Calculated properties

ZrCd (P4/nmm) by DFT-r2SCAN -> reflectance at a wavelength of 450 nm 53 %, reflectance at a wavelength of 550 nm 58 %, reflectance at a wavelength of 633 nm 54 %, reflectance at a wavelength of 650 nm 54 %
LaPd2In2 (I4/mmm, No. 139) by DFT-r2SCAN -> reflectance at a wavelength of 450 nm 44 %, reflectance at a wavelength of 550 nm 50 %, reflectance at a wavelength of 633 nm 62 %, reflectance at a wavelength of 650 nm 63 %